Computed values

PBEsol run on TiTaRuCo in Pmmm, orthorhombic finished: net magnetic moment μ = 0.38 μB/atom